First-principles data

Mo$_{3}$VN$_{4}$ (P6$_{3}$/mmc, hexagonal) / RPBE / theoretical energy gap 0.0 eV
CsLiCl2 (P4/nmm) / PET-OMat-S (machine-learned potential) / volume per atom 30 Å³ per atom